Formula	Space group	Theory	Distance to the next valence band [eV]
Ac1 Cs1 F6 H2	C2/c	r²SCAN	0.00
Cs1 O7 Sc1 V2	C2	r²SCAN	0.07
I1 K1 O6 Ti1	P312	r²SCAN	0.28
rubidium magnesium phosphate	Pnma	r²SCAN	0.00
α-vanadium(V) oxide	Pmmn	r2SCAN+rVV10	0.00
Br6 Cd1 Zr1	P-31c	r2SCAN+rVV10	0.00
Ag1 O8 Sc1 Se2	C2/m	r²SCAN	0.41
C12H20N2O6	P-1	r2SCAN+rVV10	0.17
NaTlSr2Cl6	R3	r2SCAN+rVV10	0.87
Rb3TaPoSe3	R3m	r2SCAN+rVV10	0.00
iodic acid	P212121	r2SCAN+rVV10	0.00
C15H18ClNO	P21	r2SCAN+rVV10	0.00
Ba2 O5 Sc2	Ima2	r²SCAN	0.02
I2 Se1 Te1	Cm	r2SCAN+rVV10	0.65
Ac2 Na3 Nd1 Se6	C2/m	r2SCAN+rVV10	0.05
CoPSe	Pca21	r²SCAN	0.13